crystal  symmetry  system  functional  remark  result
reaction N2H4* → 2 NH2* on Mo(321) precovered with 1.2 PhEt per nm²  -  1.67 nm² cell, PhEt: ethylbenzene  rev-vdW-DF2  not checked against measurements  reaction energy (each species adsorbed separately) -3.55 eV
SiO2 on 4H-SiC(11-20)  -  Si atom (bonded to 3 O at 1.61 to 1.67 Å and 1 Si at 2.37 Å; 1.1 Å from the defect's centre; 2.1 Å into the amorphous SiO2 from the interface) at an O vacancy (charge -2; 2.0 Å into the amorphous SiO2 from the interface) in a stack  HSE06 ΔSCF  atoms' shifts narrowly missed their lab check; one small model of the interface; its carriers may lie in a trap of the stack's own; the defect has rebonded away from its first site; the frozen core made Si's shifts 12% too large in test molecules; includes this model's interface dipole; not converged with the cell's size  core-level Si 2p binding-energy shift (relative to the mean line inside the 4H-SiC without the defect) -0.73 eV
self-trapped holes (a peroxide at charge +2) in amorphous In-Ga-Zn oxide (In:Ga:Zn = 1:1:2)  -  on atoms within a few Å of an O site at the top of the valence band, originally bonded to Zn at 1.95 Å, Zn at 2.02 Å, In at 2.12 Å, In at 2.35 Å  HSE06 (relaxed in HSE06)  a learned potential made the glass; not checked against measurements, and a related check on crystals missed; one site in one model  effective correlation energy U -0.51 eV
bare Ta(110)  -  ordered monolayer of the carboxylic acid C12H25NO2 (R-COOH → RCOO* + ½ H2, R = 11-aminoundecyl), 3.72 molecules per nm², 2 per cell  r2SCAN+rVV10 on rev-vdW-DF2 geometries  not checked against measurements  work function of the uncoated surface 5.01 eV
amorphous InGaZnO_x (In/Ga/Zn molar ratio 5/1/3)  -  Zn atom (bonded to 4 O; 3.90 Å from the defect) at an O vacancy holding one H (charge +1; as H on metal; the missing O was bonded to 4 In; nearest metals In at 2.0 Å, In at 2.0 Å, In at 2.3 Å, In at 3.6 Å and In at 3.6 Å)  r2SCAN meta-GGA  not checked against measurements; a learned potential made the glass; without the cell's charged background, about 0.2 eV higher per unit of positive charge; with the core hole its sign may differ  initial-state Zn 1s binding-energy shift (relative to its element's mean in the defect-free film) -0.47 eV; initial-state Zn 1s binding-energy shift (relative to the same atom without the defect) 0.03 eV
(10$\bar{1}$0) face of beta-Si$_{3}$N$_{4}$ bearing 4.5 NH$_{2}$ and 4.5 NH species per square nanometre  -  surface Si atom (bonded to 3 N, and to S of the adsorbate; 1.7 Å below the adsorbate-free surface's top heavy atom) beside the adsorbed product of the step NH2* + H2S → SH* + NH3, adsorbate coverage of 0.76 per nm²  r2SCAN on r2SCAN+rVV10 geometries  the product may have lower forms  Bader charge of Si (ground state) 2.97 e; Bader charge of Si (with the core hole, counting its charge) 2.56 e
ZrSiO4  I41/amd  Al on Si's site, charge 0, spin 1/2, about Cs symmetry, nucleus: Al with 4 O at 1.70 to 1.82 Å, part of the defect, 1.82 Å from the atom with the most spin  DD-PBE0 on HSE06 geometries  a lower, rearranged state exists; the sign means little, as η is near 1  quadrupole coupling eQVzz/h of ²⁷Al 13.6 MHz
C on Ga's site with added H near the interface of SiO2 on the polar faces of GaN  -  3.7 Å from the SiO$_{2}$/Ga-face GaN(0001) interface (interface 1), on the GaN side  HISS  one site in one model; the passivant doesn't stay bonded at the defect; the same calculation in HSE06 missed its lab check  transition level above valence band of GaN (+2/0) 2.23 eV
electron attachment to an isolated GaCl$_{2}$(NiPr$_{2}$) molecule with dissociation into neutral GaCl$_{2}$ and the NiPr$_{2}$⁻ anion  -  -  r2SCAN-D4//ωB97X-D3(BJ)  not checked against measurements  thermochemical threshold energy at 0 K 2.22 eV
α-quartz SiO$_{2}$(10$\bar{1}$0) slab with vicinal silanols at 7.6 per nm²  -  gain peak (mostly the O-H stretch of hydrogen-bonded OH bonded to Si) in the infrared difference spectrum (after less before, reacting groups only, field normal to the surface, 20 cm-1 line width) of the step O-H* + HfCl4 → O-HfCl3* + HCl, 1.3 nm² supercell  r2SCAN+rVV10  not checked against measurements; the product may have lower forms  infrared intensity gained (per cell, as that of one line of the same height) 200 km/mol
amorphous oxide of Ga and Zn in the atomic ratio 1:2  -  Zn atom (bonded to 4 O at 1.95 to 2.08 Å), quenched structure 7, no defects  r2SCAN with semicore states  such values missed their lab check; a learned potential made the glass; the sign means little, as η is near 1  quadrupole coupling C_Q of ⁶⁷Zn -14.8 MHz
amorphous oxide of Ga and Zn in the atomic ratio 1:5  -  O atom (bonded to 2 Ga and 1 Zn at 1.84 to 2.08 Å), quenched structure 4, no defects  LAK on r2SCAN geometries  such values missed their lab check; a learned potential made the glass  quadrupole coupling C_Q of ¹⁷O -3.31 MHz
zirconium boride (ZrB$_{2}$)  P6/mmm, hexagonal  Na solute, Δμ$_{i}$ ≤ 0 and vacancy E$_{f}$ ≥ 0 as the only bounds on the rich limits, no limits from other compounds  r2SCAN meta-GGA  this method missed its lab check; may not be converged with the cell's size; this route is in doubt  equilibrium activation energy of diffusion by Zr vacancies, from its most stable site (Zr-rich) 10.62 eV; equilibrium activation energy of diffusion by Zr vacancies, from its most stable site (B-rich) 7.42 eV
(001)-oriented polar orthorhombic Hf$_{0.5}$Zr$_{0.5}$O$_{2}$ film (space group Pca2_1) between two short-circuited RuAl(110) electrodes  -  8 cation planes thick, ordered alloy, CsCl-type RuAl strained to fit the film, abrupt single-domain model, polarization counted from cubic fluorite, with 1/2 O added and 1/2 H added for each outermost cation at its top interface, at the bottom electrode  r2SCAN+rVV10  this method missed its lab check; includes any change in the interface's bonding  change in the electron barrier on polarization switching (pointing away from the electrode minus toward it) -0.08 eV; effective screening length -0.006 Å
bond scission in CH$_{3}$OH* to give CH$_{3}$* and OH* on Ir(111) with a pre-existing CH$_{2}$CHCH$_{2}$ adlayer of density 2.9 nm⁻²  -  1.03 nm² surface supercell  RPBE//rev-vdW-DF2  the program warned about an electronic state; a lower path, on which other bonds change too, may exist; the reactant is unbound in this method, so this means little  activation barrier from the adsorbed reactant 2.48 eV
rock salt GaN with Zn on 16.7% of the cation sites and Sn on 16.7% of the cation sites  -  stress-free, one quasi-random Ga32Zn8Sn8N48 cell  r2SCAN+rVV10  -  effective coordination number of Ga 5.7; mean bond length of Ga 2.115 Å; effective coordination number of Sn 6.0; mean bond length of Sn 2.168 Å; effective coordination number of Zn 5.7; mean bond length of Zn 2.203 Å
clean monoclinic ZrO$_{2}$($\bar{1}$11) surface  -  ligand transfer O* + PCl3 → O-PCl2* + Cl*, which hands Cl to a top Zr atom (originally bonded to 6 O), surface unit cell of 1.33 nm²  ωB97M-V//r2SCAN+rVV10  not checked against measurements  adsorption energy before reaction (negative if bound) -1.06 eV
carborundum (SiC)  F$\bar{4}$3m, cubic  under (001)[110] shear, all other stress components relaxed  RPBE  -  true shear stress (at 1.4% shear strain) 3.30 GPa; true shear stress (at 3.5% shear strain) 8.21 GPa; true shear stress (at 7% shear strain) 16.2 GPa; true shear stress (at 10.5% shear strain) 23.7 GPa; true shear stress (at 14% shear strain) 30.5 GPa; true shear stress (at 17.5% shear strain) 36.4 GPa
Ru(tmm)(CO)3 adsorbed on Al-terminated RuAl(100) precovered with 1.9 tmm per nm²  -  1.61 nm² cell, tmm: trimethylenemethane  rev-vdW-DF2  this method missed its lab check on clean surfaces; it binds differently on the clean surface  change in adsorption energy from the clean surface (positive if weaker) -0.05 eV
an N vacancy with added H near the interface of Al2O3 on GaN(0001)  -  0.9 Å into the GaN from interface 2, the N face, (000-1), of GaN against Al2O3  HISS  one site in one model; includes a wider rearrangement of the stack; the passivant doesn't stay bonded at the defect; an unsure charge correction; not checked against measurements  binding energy (positive if bound) relative to a free H atom (Fermi level at mid-gap of GaN) 2.15 eV
amorphous In-Ga-Zn oxide (In:Ga:Zn = 5:1:6)  -  O atom (bonded to 2 In and 2 Zn; to 2 In and 1 Zn without the defect; 3.29 Å from the defect) at an O vacancy with one H 2.5 Å away (charge -1; as H on metal; the missing O was bonded to 3 In; the metals nearest to the vacant site are In at 1.9 Å, In at 2.2 Å, In at 2.4 Å, In at 2.5 Å and Ga at 3.6 Å)  r2SCAN meta-GGA  not checked against measurements; a learned potential made the glass; it may ionize in a larger cell; metals trap two of the electrons, and in HSE06 such forms are almost never as stable as charge +1; includes a lasting rearrangement of the glass; without the cell's charged background, about 0.2 eV higher per unit of positive charge; with the core hole its sign may differ  initial-state O 1s binding-energy shift (relative to its element's mean in the defect-free film) -0.31 eV; initial-state O 1s binding-energy shift (relative to the same atom without the defect) 0.02 eV
MoH$_{2}$* dissociation to MoH* and H* on Mo/Si-terminated t-MoSi$_{2}$(110)  -  -  r2SCAN+rVV10//rev-vdW-DF2  this method puts whole depositions too far uphill  reaction energy (each species adsorbed separately) 0.89 eV
reaction Ru(tmm)(CO)3* → Ru(CH2C(CH)CH2)(CO)3* + H* on Ru(10-15) precovered with 8.9 O per nm²  -  1.69 nm² cell, tmm: trimethylenemethane  harmonic transition-state theory on RPBE//rev-vdW-DF2  the layer rearranges into a higher form than its reference, and a lower one may exist; an adsorbed state may be short-lived; the layer has a lower arrangement that the search missed; the search may have missed a lower arrangement of the layer; the barrier may be too low, as DFT didn't follow the whole path; may be too fast, as any rise to the separated fragments isn't counted  log10 of the forward rate constant in s⁻¹ (200 °C) 0.0; log10 of the forward rate constant in s⁻¹ (300 °C) 2.3; log10 of the forward rate constant in s⁻¹ (400 °C) 3.9
diamond (carbon)  -  Be–Si complex (Be$_{\mathrm{C}}$–Si$_{\mathrm{C}}$), charge 0, atom: Si with 6 C at 1.80 to 2.27 Å and 1 Be at 1.95 Å, part of the defect  r2SCAN ΔSCF  such values missed their lab check; one k-point can split like atoms by about 0.3 eV; the frozen core may make Si's shifts 10 to 20% too large  core-level Si 2p binding-energy shift (relative to Si on C's site at charge 0) 0.91 eV; initial-state part of the Si 2p shift (relative to Si on C's site at charge 0) 1.23 eV; final-state (screening) part of the Si 2p shift (relative to Si on C's site at charge 0) -0.32 eV